Computed values

Task: estimate the r2SCAN-D4/SMD//B3LYP-D4 result for the Si–H bond-breaking reaction of silicon with HF in aqueous media (cluster model: Si(SiH<sub>3</sub>)<sub>3</sub>–H) (adduct-free direct pathway, 1 M etchant, 3 added explicit waters) (remark: this method missed its lab check).
Answer: ΔG of the reactant complex vs. separated reactants (25 °C) 31.6 kJ mol⁻¹, free energy change at 25 °C from the separate reactants to the transition state for Si-F bond making, Si-H bond breaking and 4 H transfers 97.0 kJ mol⁻¹ and Gibbs energy ΔG of the post-reactive complex relative to the reactants at infinite separation (25 °C) -11.9 kJ mol⁻¹

Q: What does PBE0-D3(BJ)/SMD//B3LYP-D4 give for the hydrolytic cleavage by H<sub>3</sub>O⁺(aq) of the Si–O bond in Si(NH<sub>2</sub>)<sub>2</sub>(OH)-OSiH<sub>3</sub> (a molecular model of SiO_xN_y) (associative pathway, 3 additional explicit waters, etchant concentration 1 mol/L) (remark: this method missed its lab check)?
A: The ΔG of the reactant complex vs. separated reactants (25 °C) is -19.3 kJ mol⁻¹, the Gibbs free energy of the first transition state (Si-O bond formation) relative to the separated reactants at 25 °C is 6.1 kJ mol⁻¹, the Gibbs free energy at 25 °C of adduct intermediate Int1 referenced to the infinitely separated reactants is -13.7 kJ mol⁻¹, the Gibbs free energy change from the separated reactants to the second intermediate, an adduct, at 25 °C is -4.2 kJ mol⁻¹, the G(TS3, 2 H transfers) − ΣG(isolated reactants) at 25 °C is -7.2 kJ mol⁻¹ and the Int3 adduct free energy vs. free reactants (25 °C) is -71.0 kJ mol⁻¹.

Task: estimate the ωB97M-V/SMD//B3LYP-D4 result for F⁻-induced Ge-Ge bond breaking in GeHF<sub>2</sub>-GeH<sub>3</sub> (a germanium cluster model) in water (associative pathway, 3 additional explicit waters, etchant concentration 1 mol/L) (remark: this method missed its lab check).
Answer: ΔG of the reactant complex vs. separated reactants (25 °C) 37.0 kJ mol⁻¹, Gibbs free energy at 25 °C of adduct intermediate Int1 referenced to the infinitely separated reactants 8.0 kJ mol⁻¹, ΔG<sub>TS2</sub> relative to the free reactants (Ge-O bond forming, T = 25 °C) 61.7 kJ mol⁻¹, Gibbs free energy change from the separated reactants to the second intermediate, an adduct, at 25 °C 57.4 kJ mol⁻¹, Gibbs energy of the third transition state relative to the separated reactants (Ge-Ge breaks, 25 °C) 125.5 kJ/mol and free-energy change for forming the third intermediate (cleaved bond, new group at the reaction centre) from the separated reactants at 25 °C 111.1 kJ mol⁻¹

Task: estimate the ωB97M-V/C-PCM//B3LYP-D4 result for the aqueous cleavage of the Si-N bond of SiH(OH)2-NHSiH3 (a cluster model of silicon nitride) by water (helped by H3PO4) (3 further explicit waters, etchant at 1 mol/L, associative path) (remark: this method missed its lab check).
Answer: ΔG of the reactant complex vs. separated reactants (25 °C) 16.8 kJ mol⁻¹, Gibbs free energy of the first transition state (Si-O bond formation) relative to the separated reactants at 25 °C 46.1 kJ mol⁻¹, Gibbs free energy at 25 °C of adduct intermediate Int1 referenced to the infinitely separated reactants 27.7 kJ mol⁻¹, Gibbs free energy change from the separated reactants to the second intermediate, an adduct, at 25 °C 11.5 kJ mol⁻¹, G(TS3, Si-N breaking) − ΣG(isolated reactants) at 25 °C 14.1 kJ mol⁻¹ and Gibbs energy ΔG of the post-reactive complex relative to the reactants at infinite separation (25 °C) -24.3 kJ mol⁻¹

Q: What does PBE0-D3(BJ)/SMD//B3LYP-D4 give for aqueous-phase Si-N cleavage by HF + AcOH in SiF<sub>3</sub>-NHSiH<sub>3</sub> (SiN cluster model) (microsolvated by 3 additional H2O, c(preassociated etchant) = 1 mol/L, associative path) (remark: this method missed its lab check)?
A: The ΔG of the reactant complex vs. separated reactants (25 °C) is 21.5 kJ mol⁻¹, the Gibbs free energy of the first transition state (Si-F bond formation and H transfer) relative to the separated reactants at 25 °C is 34.3 kJ mol⁻¹, the Gibbs free energy at 25 °C of adduct intermediate Int1 referenced to the infinitely separated reactants is 3.4 kJ mol⁻¹, the Gibbs free energy change from the isolated reactants to the second transition state (involving 2 H transfers) at 25 °C is 6.8 kJ mol⁻¹, the Gibbs free energy change from the separated reactants to the second intermediate, an adduct, at 25 °C is -19.1 kJ mol⁻¹ and the Gibbs free energy of TS3 (Si-O bond formation) relative to the separated reactants at 25 °C is -8.2 kJ mol⁻¹.

Task: estimate the r2SCAN-D4/SMD//B3LYP-D4 result for the aqueous cleavage of the Si-O bond of SiF3-OSi(OH)3 (a cluster model of SiO2) by OH⁻ with N(CH3)4⁺ (3 further explicit waters, etchant at 1 mol/L, its parts already together, associative path) (remark: this method missed its lab check).
Answer: ΔG of the reactant complex vs. separated reactants (25 °C) -38.8 kJ mol⁻¹, Gibbs free energy of the first transition state (Si-O bond formation and H transfer) relative to the separated reactants at 25 °C -31.0 kJ mol⁻¹, Gibbs free energy at 25 °C of adduct intermediate Int1 referenced to the infinitely separated reactants -92.2 kJ mol⁻¹, ΔG<sub>TS2</sub> relative to the free reactants (Si-O bond forming, T = 25 °C) -52.6 kJ mol⁻¹, Gibbs free energy change from the separated reactants to the second intermediate, an adduct, at 25 °C -61.1 kJ mol⁻¹ and G(TS3, 3 H transfers) − ΣG(isolated reactants) at 25 °C -34.1 kJ mol⁻¹

Task: estimate the r2SCAN-D4/SMD//B3LYP-D4 result for OH⁻ attack on Si(OH)<sub>2</sub>F-F in water leading to Si–F cleavage (associative pathway, 3 additional explicit waters, etchant concentration 1 mol/L) (remark: this method missed its lab check).
Answer: ΔG of the reactant complex vs. separated reactants (25 °C) -39.9 kJ mol⁻¹, Gibbs free energy of the first transition state (Si-O bond formation and H transfer) relative to the separated reactants at 25 °C 9.4 kJ mol⁻¹, Gibbs free energy change for forming the intermediate adduct from the separated reactants at 25 °C -53.6 kJ mol⁻¹, relative free energy of TS2 at 25 °C (Si-F cleavage, separated reactants taken as zero) -35.5 kJ mol⁻¹ and Gibbs energy ΔG of the post-reactive complex relative to the reactants at infinite separation (25 °C) -56.6 kJ mol⁻¹

Q: What does ωB97M-V/C-PCM//B3LYP-D4 give for Si–C bond cleavage in the SiC or SiCO cluster model Si(OH)<sub>3</sub>-CH<sub>2</sub>SiH<sub>3</sub> by F⁻ in aqueous solution (associative pathway, 6 additional explicit waters, etchant concentration 1 mol/L) (remark: this method missed its lab check)?
A: The ΔG of the reactant complex vs. separated reactants (25 °C) is -4.2 kJ mol⁻¹, the Gibbs free energy of the first transition state (Si-F bond formation) relative to the separated reactants at 25 °C is 45.8 kJ mol⁻¹, the Gibbs free energy change for forming the intermediate adduct from the separated reactants at 25 °C is 29.1 kJ mol⁻¹, the Gibbs energy at 25 °C of the second transition state, where the Si–C bond is cleaved and hydrogen is transferred, referenced to infinitely separated reactants is 128.1 kJ mol⁻¹ and the Gibbs energy ΔG of the post-reactive complex relative to the reactants at infinite separation (25 °C) is -67.6 kJ mol⁻¹.